CCSD(T) with measured sublimation enthalpies predicts that the reaction Rh(MeCp)(chd)(g) + 12 O2(g) → Rh(s) + 12 CO2(g) + 15/2 H2(g) (chd: 1,3-cyclohexadiene) has a ΔHr at 298 K of -50.60 eV.